Simulation summary

| compound | system | method | calculated direct gap E$_{g}$,dir [eV] | experiment |
|---|---|---|---|---|
| anatase TiO$_{2}$ | +3% biaxial strain in the (001) plane | r2SCAN0 | 4.890 | unstrained TiO2 (anatase, I41/amd): smallest direct gap 3.5 eV |